Computed values

ZrSc₅N₆ (C2/m), (010)-oriented surface, t_film = 9.5 Å; GGA-PBEsol; mean distance to the nearest neighbour 2.124 Å; distance between the film's outermost nuclei 7.695 Å; shortest distance between two atoms 2.089 Å
WGeAs (C2/m), (010)-oriented surface, t_film = 9.8 Å; r²SCAN; mean distance to the nearest neighbour 2.533 Å; distance between the film's outermost nuclei 8.522 Å; shortest distance between two atoms 2.444 Å
Al₂ScLaO₆ (Imm2), (100)-oriented surface, t_film = 7.9 Å; GGA-PBEsol; mean distance to the nearest neighbour 1.945 Å; shortest distance between two atoms 1.793 Å
AlCo₅ (P6̄2m), (101̄0)-oriented surface, t_film = 3.7 Å; GGA-PBEsol; mean distance to the nearest neighbour 2.331 Å; distance between the film's outermost nuclei 2.340 Å; shortest distance between two atoms 2.268 Å
SnSe, (110) film, about 8 Å thick, with S for the outermost Se; GGA-PBEsol; mean distance to the nearest neighbour 2.710 Å; height between the outermost atoms 6.277 Å; distance from a replaced site to the nearest atom of the rest of the film 2.659 Å
Co₂Fe₃ (P4/mmm), (101)-oriented surface, t_film = 11.0 Å; GGA-PBEsol; mean distance to the nearest neighbour 2.386 Å; distance between the film's outermost nuclei 10.28 Å; shortest distance between two atoms 2.322 Å
ScHfSn (P4/nmm), (100) surface, 10.5 Å film; r²SCAN; mean distance to the nearest neighbour 2.966 Å; distance between the film's outermost nuclei 8.541 Å; shortest distance between two atoms 2.905 Å
NiCoTa (I4mm), (100)-oriented surface, t_film = 6.2 Å; GGA-PBEsol; mean distance to the nearest neighbour 2.433 Å; distance between the film's outermost nuclei 4.506 Å; shortest distance between two atoms 2.359 Å
GaBNP (C2/m), free-standing 2D crystal, 5-layer slab; r2SCAN+D3(BJ); mean distance to the nearest neighbour 1.651 Å; height between the outermost atoms 27.51 Å; mean spacing of the layers 6.045 Å
Al₆Au₃Sr₂ (P6̄2m), (101̄0)-oriented surface, t_film = 20.6 Å; r²SCAN; mean distance to the nearest neighbour 2.697 Å; distance between the film's outermost nuclei 18.37 Å; shortest distance between two atoms 2.465 Å
MnW₂Ti (F4̄3m), (110)-oriented surface, t_film = 6.5 Å; GGA-PBEsol; mean distance to the nearest neighbour 2.587 Å; distance between the film's outermost nuclei 4.468 Å; shortest distance between two atoms 2.539 Å
Mn₂GeBr₆ (C2/m), free-standing 2D crystal, 2-layer slab; r2SCAN+rVV10; mean distance to the nearest neighbour 2.698 Å; height between the outermost atoms 9.473 Å; mean spacing of the layers 6.294 Å
TaTiSi (P4/nmm), (101)-oriented surface, t_film = 9.6 Å; r²SCAN; mean distance to the nearest neighbour 2.560 Å; distance between the film's outermost nuclei 8.478 Å; shortest distance between two atoms 2.500 Å
InAu₂Ca (P6₃/mmc), (101̄0)-oriented surface, t_film = 12.2 Å; r²SCAN; mean distance to the nearest neighbour 2.859 Å; distance between the film's outermost nuclei 10.64 Å; shortest distance between two atoms 2.754 Å
CdHg2S3 (Imm2), (100) surface, 4.1 Å film; HSE; mean distance to the nearest neighbour 2.461 Å; distance between the film's outermost nuclei 2.429 Å; shortest distance between two atoms 2.460 Å
RhHfSi (Pnma), (010)-oriented surface, t_film = 7.8 Å; r²SCAN; mean distance to the nearest neighbour 2.478 Å; distance between the film's outermost nuclei 6.232 Å; shortest distance between two atoms 2.316 Å